Task: estimate the HSE result for V6N (space group P-31m).
Answer: lowest optical phonon at the zone centre (negative if imaginary) -224.7 cm⁻¹

Task: estimate the BEEF-vdW result for Gd2ScInO (space group P4/mmm) (remark: not the ground state).
Answer: density of states within about 0.2 eV of the Fermi level 1.087 states/eV per atom, spin polarisation near the Fermi level -33.72 % and largest spin moment on one atom 6.785 μB

Q: What does LDA+SOC give for BaGeF4 (space group Amm2)?
A: The hole mass (harmonic mean over directions) is 2.550 m_e.

Task: estimate the MS2 result for PtGeSi (space group P4/nmm).
Answer: density of states within about 0.2 eV of the Fermi level 0.353 states/eV per atom